Computed values

YSiGeTaO8 [I-4m2] by DFT (r2SCAN) => hole effective mass (harmonic mean over directions) 2.549 m_e